| Formula | Symmetry | Functional | ΔHf [eV per atom] |
|---|---|---|---|
| Ti2PN | No. 62 | r²SCAN+rVV10 | -1.56 |
| LiRuO3 | R3c | r2SCAN meta-GGA | -1.47 |